Experimentally, La2 Te3 (I-43d) has a band gap of 1.4 eV. Within GGA-PBEsol, La2 Te3 (Fddd, #70) is found to have a computed smallest direct gap of 1.113 eV.
Within M06-SX, Cd2 Mg3 Se6 Zn1 (P3m1, #156) is found to have a computed smallest direct gap of 2.296 eV.
Al2 In2 S1 Te3 (P3m1, #156) (+1% biaxial strain in the (0001) plane) was studied in r²SCANh, where its computed smallest direct gap equals 1.208 eV.
Cr2 Mo1 S2 Se4 (P3m1, #156) was studied in HSEsol, where its computed smallest direct gap equals 1.137 eV and its median energy of the optical transitions equals 3.550 eV.
Within B1WC, Cs1 K1 Pb1 Zn1 (Ama2, #40) (on the lattice of CsKCdPb) is found to have a computed smallest direct gap of 1.025 eV.
Within GLLB-SC, As1 Ru1 Se1 (P2$_{1}$, #4) is found to have a computed smallest direct gap of 1.560 eV.
Within HSE, Pb5 Se7 Sn2 (Immm, #71) (Immm order with 43% unlike pairs) is found to have a computed smallest direct gap of 0.311 eV.
Within HSEsol, La1 O2 Sc1 Se1 (Cmcm, #63) (+2.4% uniaxial strain along [100]) is found to have a computed smallest direct gap of 3.039 eV.